Simulation summary

stannite Cu2MnSnS4 [I-42m]
functional: a test of r2SCAN's magnetic order (no splitting calculated)
HSE06-calculated average altermagnetic (AM) splitting of opposite-spin bands: 0.000 eV

hexagonal CsNiCl3 [P63/mmc, No. 194]
functional: a test of r2SCAN+U's magnetic order (no splitting calculated)
HSE06-calculated average altermagnetic (AM) splitting of opposite-spin bands: 0.000 eV

RbMn2NTe [I4mm]
functional: a study of an altermagnet's splitting in HSE06 (with r2SCAN's k-mesh correction)
HSE06-calculated average altermagnetic (AM) splitting of opposite-spin bands: 0.214 eV

monoclinic CaFeGeO5 [C2/c, No. 15]
functional: a study of an altermagnet's splitting in HSE06 (with r2SCAN's k-mesh correction)
remark: from a coarse k-mesh
HSE06-calculated average altermagnetic (AM) splitting of opposite-spin bands: 0.069 eV

monoclinic TlCuCrF6 [C2/c, No. 15]
functional: a test of r2SCAN+rVV10's magnetic order (no splitting calculated)
HSE06-calculated average altermagnetic (AM) splitting of opposite-spin bands: 0.000 eV

orthorhombic Na3Ni2SbO6 [Fddd, No. 70]
functional: a study of an altermagnet's splitting in HSE06 (with r2SCAN's k-mesh correction)
remark: from a coarse k-mesh
HSE06-calculated average altermagnetic (AM) splitting of opposite-spin bands: 0.030 eV

monoclinic MnFe4F15 [C2/c, No. 15]
functional: a study of an altermagnet's splitting in HSE06 (with r2SCAN+U's k-mesh correction)
remark: from a coarse k-mesh
HSE06-calculated average altermagnetic (AM) splitting of opposite-spin bands: 0.052 eV

monoclinic CuMn2F6 [P21/c, No. 14]
functional: a study of an altermagnet's splitting in HSE06 (with r2SCAN+U's k-mesh correction)
remark: from a coarse k-mesh
HSE06-calculated average altermagnetic (AM) splitting of opposite-spin bands: 0.061 eV

orthorhombic ZnCoSeS [I212121, No. 24]
functional: a study of an altermagnet's splitting in HSE06 (with r2SCAN's k-mesh correction)
HSE06-calculated average altermagnetic (AM) splitting of opposite-spin bands: 0.102 eV

monoclinic MnAsO4·H2O [C2/c, No. 15]
functional: a test of r2SCAN+U's magnetic order (no splitting calculated)
HSE06-calculated average altermagnetic (AM) splitting of opposite-spin bands: 0.000 eV

monoclinic PbCu2Mn2Fe2S7 [C2, No. 5]
functional: a study of an altermagnet's splitting in HSE06 (with r2SCAN's k-mesh correction)
remark: from a coarse k-mesh
HSE06-calculated average altermagnetic (AM) splitting of opposite-spin bands: 0.042 eV

monoclinic MnSbO2(OH) [Cc, No. 9]
functional: HSE06 hybrid DFT
HSE06-calculated average altermagnetic (AM) splitting of opposite-spin bands: 0.051 eV

tetragonal Ba2Fe2O5 [I-42m, No. 121]
functional: a study of an altermagnet's splitting in HSE06 (with r2SCAN+rVV10's k-mesh correction)
remark: from a coarse k-mesh
HSE06-calculated average altermagnetic (AM) splitting of opposite-spin bands: 0.090 eV

trigonal Tl2FePd3S6 [P-3m1, No. 164]
functional: a test of r2SCAN's magnetic order (no splitting calculated)
HSE06-calculated average altermagnetic (AM) splitting of opposite-spin bands: 0.000 eV

CoIBr [I212121]
functional: a study of an altermagnet's splitting in HSE06 (with r2SCAN+U+rVV10's k-mesh correction)
HSE06-calculated average altermagnetic (AM) splitting of opposite-spin bands: 0.089 eV

LiFe2F6 [P42nm]
functional: a study of an altermagnet's splitting in HSE06 (with r2SCAN+U's k-mesh correction)
HSE06-calculated average altermagnetic (AM) splitting of opposite-spin bands: 0.005 eV